DFT results

Compound, Symmetry, Case, Method, Remark, Result
ZrO2, Pca21, "C on O's site, on the 4a site with 3 Zr + 1 O neighbours at a mean 2.23 Å", r2SCAN with HSE06 band edges, a further charge may be stable, highest stable defect charge state 4 e; minimum stable charge state -2 e
rutile magnesium difluoride, -, oxygen substitutional on fluorine, r2SCAN with HSE06 band edges, the carriers may be the host's own; a charge may not be stable; this method missed its lab check, highest stable defect charge state 1 e
YAG (yttrium aluminium garnet), "Ia-3d, #230", tantalum interstitial, DD-RSH-CAM, a lower state may be missing; this method missed its lab check, highest stable defect charge state 5 e; minimum stable charge state -1 e
α-aluminium trifluoride, -, molybdenum interstitial, DD-RSH-CAM, a lower state may be missing; the carriers may be the host's own; a charge may not be stable; this method missed its lab check, highest stable defect charge state 5 e
argutite (germanium(IV) oxide), -, magnesium interstitial, r2SCAN with HSE06 band edges, a further charge may be stable; a lower state may be missing, highest stable defect charge state 2 e; minimum stable charge state 0.00 e
ZnInGaO4, R3m, Pb on In's site, HSE, a further charge may be stable; this method missed its lab check, highest stable defect charge state 1 e; minimum stable charge state -1 e
tellurium-I, -, boron at a substitutional site, r2SCAN+rVV10 with HSE06 band edges, a further charge may be stable; a charge may not be stable; this method missed its lab check, highest stable defect charge state -1 e; minimum stable charge state -3 e
B-ditantalum pentoxide, -, hydrogen interstitial, r2SCAN with HSE06 band edges, a lower state may be missing; not checked against measurements, highest stable defect charge state 1 e; minimum stable charge state -1 e
alpha-gallium sesquioxide, -, phosphorus substitutional on gallium, DD-RSH-CAM, a further charge may be stable, highest stable defect charge state 2 e; minimum stable charge state 0.00 e
rhombohedral diantimony tritelluride, -, "boron substitutional on tellurium, substitutional on Wyckoff letter c (multiplicity 6), antimony coordination number 3, mean neighbour distance 3.00 Å", DD-RSH-CAM, a charge may not be stable; a further charge may be stable; this method missed its lab check, highest stable defect charge state -1 e; minimum stable charge state -3 e
Mo monovacancy in a free-standing MoSi2N4 monolayer, -, -, HSE, a further charge may be stable, most positive thermodynamically stable charge 0.00 e; lowest stable charge state -2 e
2H-molybdenum(IV) selenide, -, zinc substitutional on molybdenum, HSE, -, highest stable defect charge state 0.00 e; minimum stable charge state -2 e
cubic aluminium arsenide, -, germanium substitutional on arsenic, r2SCAN with HSE06 band edges, this method missed its lab check, highest stable defect charge state 1 e; minimum stable charge state -1 e
α-aluminum(III) oxide, -, yttrium substitutional on aluminum, HSE, -, highest stable defect charge state 1 e; minimum stable charge state 0.00 e
cristobalite-like germanium(IV) selenide, "I-42d, #122", boron substitutional on germanium, r2SCAN+rVV10 with HSE06 band edges, this method missed its lab check, highest stable defect charge state 1 e; minimum stable charge state -1 e
diamond cubic Si, Fd-3m, interstitial Cl, HSE, a lower state may be missing; this method missed its lab check, highest stable defect charge state 1 e; minimum stable charge state 0.00 e